1. HfZr$_2$Se$_6$ [P$\bar{3}$1m]: r2SCAN+rVV10 bulk modulus 35 GPa